DFT results

Task: estimate the PET-OMat-S (machine-learned potential) result for trigonal TiHf2SiC4 (P3m1, no. 156) (ordering with P3m1 symmetry, 10% of pairs unlike).
Answer: relative energy taking the P3m1 atomic ordering with 20% unlike-species pairs as zero -38.67 meV atom⁻¹